Calculated properties

formula & symmetry & theory & result \\
\hline
FeNi$_{15}$Cu$_{4}$ & P4/mmm, no. 123 & DFT (r2SCAN) & shortest Fe–Ni bond length 2.47 Å; shortest Ni–Cu bond length 2.47 Å; d$_{NN}$(Ni–Ni) 2.47 Å \\
half-Heusler MgPtSb & - & DFT (r2SCAN) & shortest Mg–Pt bond length 2.72 Å; shortest Pt–Sb bond length 2.72 Å \\
PbPd(BO$_{3}$)$_{2}$ & R$\bar{3}$, no. 148 & DFT (r2SCAN) & shortest B–O bond length 1.38 Å; shortest Pd–O bond length 2.00 Å; shortest Pb–O bond length 2.53 Å \\
Ag2InAl2 & P4/mbm & DFT (r2SCAN) & shortest Ag–Al bond length 2.76 Å; d$_{NN}$(In–In) 2.81 Å \\
MgPd$_{3}$As$_{2}$ & C2/m, no. 12 & DFT (r2SCAN) & shortest Pd–As bond length 2.40 Å; shortest Mg–Pd bond length 2.79 Å; shortest Mg–As bond length 2.93 Å \\
V$_{5}$ZnAl$_{4}$ & P4/mmm, no. 123 & DFT (r2SCAN) & d$_{NN}$(Al–Al) 2.67 Å; d$_{NN}$(V–V) 2.67 Å; d$_{NN}$(Zn–Zn) 2.67 Å \\
TmCuSn & P6$_{3}$/mmc, no. 194 & DFT (r2SCAN) & shortest Cu–Sn bond length 2.57 Å; shortest Tm–Cu bond length 3.15 Å \\
NaTl$_{2}$AsO$_{4}$ & P2$_{1}$/m, no. 11 & DFT (r2SCAN) & shortest As–O bond length 1.69 Å; shortest Na–O bond length 2.27 Å; shortest Tl–O bond length 2.56 Å \\
cadmium arsenate (Cd$_{3}$(AsO$_{4}$)$_{2}$) & P2$_{1}$/c, no. 14 & DFT (r2SCAN) & shortest As–O bond length 1.68 Å; shortest Cd–O bond length 2.12 Å \\
HfCoIn & P-62m & DFT (r2SCAN) & shortest Co–In bond length 2.58 Å; shortest Hf–Co bond length 2.80 Å \\
Ac$_{2}$Fe$_{2}$Si$_{2}$C & C2/m, no. 12 & DFT (r2SCAN) & shortest Fe–C bond length 1.82 Å; shortest Fe–Si bond length 2.35 Å; shortest Ac–C bond length 2.83 Å \\
Zr$_{6}$InBi$_{2}$ & P$\bar{6}$2m, no. 189 & DFT (r2SCAN) & shortest Zr–In bond length 2.82 Å; shortest Zr–Bi bond length 2.98 Å \\
NaSn$_{3}$SbTe$_{5}$ & R3m, no. 160 & r²SCAN+rVV10 & shortest Sn–Te bond length 3.04 Å; shortest Sb–Te bond length 3.10 Å; shortest Na–Te bond length 3.21 Å \\
ScTaRu2 & Pmma & DFT (r2SCAN) & shortest Ta–Ru bond length 2.63 Å; shortest Sc–Ru bond length 2.76 Å \\
Sc4HfGa5 & P4/mmm & DFT (r2SCAN) & shortest Hf–Ga bond length 2.92 Å; shortest Sc–Ga bond length 2.93 Å \\
Zr$_{3}$PdPt$_{2}$Al$_{3}$ & P$\bar{6}$2m, no. 189 & DFT (r2SCAN) & shortest Pd–Al bond length 2.57 Å; shortest Pt–Al bond length 2.70 Å; shortest Zr–Pt bond length 2.82 Å \\